## AlH₂(N(CH₃)₃)* on mixed Al/Rh-terminated RhAl(110)
rev-vdW-DF2 results
Bader charge on the adsorbate (net): 0.89 e
ΔΦ (after minus before adsorption) at one adsorbate per 1.01 nm²: -1.52 eV
highest-frequency harmonic mode of the adsorbate: 3049 cm⁻¹

## bare (111)-oriented silver surface, ordered monolayer of the thiol C12H26S (R-SH → RS* + ½ H2, R = dodecyl), 5.56 molecules per nm², 2 per cell
BEEF-vdW on rev-vdW-DF2 geometries results
remark: this kind of calculation missed its lab check; without the metal adatoms that real thiolates bind; such changes were mostly too negative
work function difference (coated minus uncoated): -0.69 eV